DFT results

r2SCAN predicts that a (101) film of PtGaSi (about 10 Å thick (on the ordered crystal's own axes)) (remark: doubtful) has a mean density of states in a window of roughly ±0.2 eV centred on E_F of 0.448 states/eV per atom.